First-principles data

OsIr(103) surface (P4/mmm), slab: large; DFT (r2SCAN); E_ads(N) from r2SCAN -1.27 eV; E_ads(O) from r2SCAN -0.55 eV; r²SCAN adsorption energy difference ΔE_N* − ΔE_O* -0.72 eV
Tc3Ge(31-2) surface (C2/m), slab: large; DFT (r2SCAN); E_ads(N) from r2SCAN -1.65 eV; E_ads(O) from r2SCAN -1.08 eV; r²SCAN adsorption energy difference ΔE_N* − ΔE_O* -0.57 eV
CoNi2OsRhIr2Pt3 (P4mm), (001) surface, slab: large; DFT (r2SCAN); E_ads(N) from r2SCAN -0.58 eV; E_ads(O) from r2SCAN 0.06 eV; r²SCAN adsorption energy difference ΔE_N* − ΔE_O* -0.64 eV
ZrSn2 (P6222), (11-21) surface; DFT (r2SCAN); E_ads(N) from r2SCAN -1.37 eV
Mn2RuIr3(103) surface (P4/mmm), slab: large; DFT (r2SCAN); E_ads(N) from r2SCAN -0.21 eV; E_ads(O) from r2SCAN -0.39 eV; r²SCAN adsorption energy difference ΔE_N* − ΔE_O* 0.18 eV